DFT results

According to r2SCAN, NiIrSi in Pnma has a volumetric mass density of 12.80 g/cm3, a ΔE vs. competing phases of 30 meV/atom, a cohesive energy of the solid of 6.03 eV atom⁻¹ and a total density of states (TDOS) at EF of 0.60 per eV per atom. According to r2SCAN+D4, ordered MoTe0.5Se1.5 in P3m1, no. 156 has a ΔEf of -0.6 eV atom⁻¹. According to r2SCAN, Li2HfN2 in P-3m1, no. 164 has a volumetric mass density of 7.41 g/cm3, a ΔE vs. competing phases of -111 meV/atom and a cohesive energy of the solid of 5.18 eV atom⁻¹. According to the study of doping limits (r2SCAN+rVV10, against HSE06's band edges), CdInSbTe in R3m has a Fermi-level limit for hole doping, measured upward from the top of the valence band of 0.08 eV, a depth of the n-type pinning level below the bottom of the conduction band of -0.14 eV and a lower of the two doping limits, each measured into the gap from its band edge of -0.14 eV. According to HSE06, CuMg2AlS4 in I-42m, no. 121 has a total magnetic moment per atom of 0.0 μB per atom. At the PBEsol level, BaZnBi2(105) in I4/mmm, no. 139 shows an E_vac − EF of 3.5 eV. According to the study of a defect (r2SCAN+rVV10, against HSE06's band edges), interstitial Tl in Pb2SbI in R-3m, no. 166 has a defect formation energy at mid-gap under the most favorable growth conditions of 1.73 eV and a formation energy of the interstitial with the Fermi level at midgap, referenced to the pure element of 1.50 eV. According to PBEsol, Sc6FeAs2 in P-62m, no. 189 has a total magnetic moment per atom of 0.0 μB per atom. According to r2SCAN, CaCuSn3(010) in Cmmm, no. 65 has an E_vac − EF of 4.9 eV. According to r2SCAN+rVV10, Sr2PdGa in R3m, no. 160 has a bulk modulus K of 23 GPa. According to r2SCAN, Mn3Pd12Ga in P4mm has a volumetric mass density of 10.57 g/cm3, a ΔE vs. competing phases of 12 meV/atom, a cohesive energy of the solid of 4.24 eV atom⁻¹ and a total density of states (TDOS) at EF of 0.80 per eV per atom. According to r2SCAN, Y2Zr2N3 in R-3m, no. 166 has a ΔEf of -1.7 eV atom⁻¹. At the r2SCAN level, Hf2Ni3Si(10-12) in P63/mmc, no. 194 (remark: on (10−12), with the saddle 0.95 eV below the gas) shows a r2SCAN E_act for surface dissociation of H2O (gas-phase initial state) of 0.00 eV. At the HSE06 level, Sr24Hf6O35Se in P1, no. 1 shows a theoretical energy band gap of 4.5 eV. At the r2SCAN+rVV10 level, the (101) surface of Sc3AsTe in P21/m shows an E_vac − EF of 3.2 eV. According to r2SCAN+rVV10, Tl4As2S5 in Cm, no. 8 has an atomic volume of 27 Å^3/atom. According to r2SCAN, the (01-15) surface of CrB2 in R-3m has an E_surf of 2.7 J/m^2. At the r2SCAN level, Ta2NbOs(110) in Fm-3m, no. 225 (remark: on (110), with the saddle 0.62 eV below the gas) shows a r2SCAN E_act for surface dissociation of H2O (gas-phase initial state) of 0.00 eV. According to r2SCAN, CaNi5B2(121) in Immm, no. 71 (treated as non-magnetic) has an E_surf of 1.9 J/m^2. At the r2SCAN level, a neutral vacant Mg site in wurtzite-derived Mg2PN3 (Mg-rich) shows a ΔEf of 6.2 eV. At the r2SCAN level, YZr4Ru5(0001) in R-3m, no. 166 shows an E_surf of 2.0 J/m^2. At the r2SCAN level, LaPdSbO6 in P312 shows a self-trapped electron level depth of 1.81 eV and an electron self-trapping energy of 0.79 eV. According to r2SCAN, an isolated Au impurity in V8GaC4 in C2/m, no. 12 has a solution enthalpy ΔH_sol of gold of -0.49 eV, an enthalpy of dissolution per Au atom at saturation of -0.40 eV and an Au-induced volume change per dopant atom of 1.3 Å^3. According to r2SCAN, MoBe8Sn4Si3As16 in I-4, no. 82 has a ΔEf of -0.2 eV atom⁻¹.